r2SCAN meta-GGA predicts that S-site F (F_S) in cubic Zn4SeS3 (P-43m) (an ordered alloy) has a fluorine Bader net charge at a total defect charge of +1 of -0.79 e and a fluorine Bader net charge at a total defect charge of -1 of -0.82 e.

LAK gives interstitial F in a stack of monoclinic ZrO2(010) between TiN(001) electrodes with 5.5 more O per nm² (2.4 Å inside the electrode from interface 1, 9.2×10¹³ per cm²) (remark: one site in one model; the defect moves or rebonds away from this site) a fluorine Bader charge of -0.87 e.